First-principles data

At the DFT-PBEsol level, CdMn₂Si (110) in No. 123 (t_film = 3.9 Å) shows an average DOS within approximately ±0.2 eV of the Fermi level of 0.840 states/eV per atom, a spin polarization near the Fermi level of -31.74 % and a largest local spin magnetic moment μ_spin of 2.942 μB.

At the r²SCAN+rVV10 level, NiCo₂Fe₃ (010) in No. 65 (t_film = 17.5 Å) shows an average DOS within approximately ±0.2 eV of the Fermi level of 0.748 states/eV per atom, a spin polarization near the Fermi level of -65.21 % and a largest local spin magnetic moment μ_spin of 3.151 μB.

In the lab, Nb (Im-3m) shows a mean surface energy of 2.1 J/m² (high temperature, near melting point). According to DFT-PBEsol, body-centered cubic Nb (110) (t_film = 18.7 Å) (remark: doubtful: it includes the strain energy of another functional's geometry) has a γ_surf of 2.31 J/m^2.

At the DFT (LDA) level, NaTl-type ZnLi (111) in No. 227 (t_film = 7.1 Å) (remark: doubtful: it includes the strain energy of another functional's geometry) shows a γ_surf of 0.85 J/m^2.

At the DFT-PBE level, TaTiSiGe (100) in No. 31 (t_film = 3.5 Å) shows a γ_surf of 1.70 J/m^2.

At the DFT-PBEsol level, MnNa₂N₂ (112̄0) in No. 164 (t_film = 8.9 Å) shows a γ_surf of -0.30 J/m^2.

At the DFT-PBEsol level, Cu₃InO₂ (0001) in No. 166 (t_film = 13.0 Å) shows an electron affinity of 4.13 eV.

At the hybrid DFT (HSE06) level, Eu₃BaO₄ in No. 221 shows a largest local spin magnetic moment μ_spin of 6.799 μB.

At the DFT (LDA) level, SnTiPbBaO₆ in No. 216 (remark: doubtful) shows a hole conductivity effective mass (directional harmonic mean) of 1.617 m_e.

At the optB88-vdW level, TaHfSi (010) in No. 62 (t_film = 7.2 Å) (remark: doubtful: it includes the strain energy of another functional's geometry) shows a γ_surf of 2.69 J/m^2.

At the DFT (LDA) level, a neutral Ni-on-Co antisite (site 1 of 2) in Co3NiSi8 in I4/mmm (24-atom cell, from the pure elements) (remark: doubtful: it includes the strain energy of another functional's geometry) shows a formation energy of 0.18 eV.

According to PET-MAD-S 1.6 (machine-learned potential), ordered Hg₀.₅Zn₀.₅S₀.₇₅Se₀.₂₅ in No. 156 has a modulus of rigidity (Hill average) of 19.92 GPa, an isotropic Young's modulus in the Voigt–Reuss–Hill (VRH) scheme of 53.81 GPa, an elastic modulus C11 of 83.78 GPa, an elastic modulus C12 of 47.26 GPa, an elastic modulus C13 of 42.29 GPa and an elastic modulus C33 of 112.3 GPa.

According to DFT-PBEsol, S-site F (next to 3 Cu) in TiCuK₂S₄ in No. 187 (1 out of 16) has an average DOS within approximately ±0.4 eV of the Fermi level of 0.403 states/eV per atom, a total spin magnetic moment of the cell of 0.001 μB and a largest local spin magnetic moment μ_spin of 0.000 μB.

At the MS2 level, zinc-blende Si₀.₅Ge₀.₅ (110) in No. 216 (H-terminated 17.7 Å slab) shows an electron affinity of 3.53 eV.

At the DFT (r2SCAN) level, Sn4S5Se3 in R3m shows an a-axis length of 7.494 Å and a unit cell dimension c of 18.53 Å.

According to DFT-PBE, a neutral O-site vacancy (next to 3 Mg and 3 Zn) in ZnMg₂O₃ in No. 164 (in-plane biaxial strain of +1.2%, (0001) orientation (pseudocubic {111}), 24-atom simulation cell) has a theoretical largest energy gap near the Fermi level of 1.951 eV and a theoretical energy gap between occupied and unoccupied states of 1.951 eV.